Computed values

Q: What does derived from AMSET without the carriers' screening of phonons (r²SCAN's bands fitted to HSE06's, with spin-orbit coupling), and from the phonons' Boltzmann equation (r²SCAN) give for LaOS (space group Cmce)?
A: The maximum n-type thermoelectric figure of merit at 900 K (κL scaled from 300 K) is 0.59.

Task: estimate the derived from AMSET without the carriers' screening of phonons (r²SCAN's bands fitted to HSE06's, with spin-orbit coupling), and from the phonons' Boltzmann equation (r²SCAN) result for Zr10Co9CuSn2Bi8 (space group P-4) (temperature: 300).
Answer: maximum n-type thermoelectric figure of merit at 900 K (κL scaled from 300 K) 0.6

Task: estimate the derived from AMSET without the carriers' screening of phonons (r²SCAN's bands fitted to HSE06's, with spin-orbit coupling), and from the phonons' Boltzmann equation (r²SCAN) result for Sr3BN3 (space group P4/mmm) (temperature: 300).
Answer: maximum n-type thermoelectric figure of merit at 900 K (κL scaled from 300 K) 0.14

Q: What does derived from AMSET without the carriers' screening of phonons (r²SCAN's bands fitted to HSE06's, with spin-orbit coupling), and from the phonons' Boltzmann equation (r²SCAN+rVV10) give for Bi6TeO12 (space group R-3) (temperature: 300)?
A: The maximum n-type thermoelectric figure of merit at 900 K (κL scaled from 300 K) is 0.23.

Q: What does derived from AMSET without the carriers' screening of phonons (r²SCAN's bands fitted to HSE06's, with spin-orbit coupling), and from the phonons' Boltzmann equation (r²SCAN) give for Na6LaBi3 (space group R-3m) (temperature: 300)?
A: The maximum n-type thermoelectric figure of merit at 900 K (κL scaled from 300 K) is 1.40.